{"compound": "NiPd5Cu4", "space_group": "P4/mmm, no. 123", "method": "r2SCAN", "average net Bader charge per Ni atom [e]": 0.35, "average net Bader charge per Pd atom [e]": -0.27, "average net Bader charge per Cu atom [e]": 0.25}
{"compound": "Cs4MnBr6", "space_group": "R-3c, no. 167", "method": "r²SCAN+U+rVV10", "average net Bader charge per Cs atom [e]": 0.84, "average net Bader charge per Mn atom [e]": 1.36, "average net Bader charge per Br atom [e]": -0.79}
{"compound": "La2CoIr", "space_group": "Amm2", "method": "r2SCAN", "average net Bader charge per La atom [e]": 1.26, "average net Bader charge per Co atom [e]": -0.79, "average net Bader charge per Ir atom [e]": -1.72}
{"compound": "CsNiPdF5", "space_group": "Imma, no. 74", "method": "r²SCAN+U", "average net Bader charge per Cs atom [e]": 0.94, "average net Bader charge per Ni atom [e]": 1.51, "average net Bader charge per Pd atom [e]": 1.10, "average net Bader charge per F atom [e]": -0.71}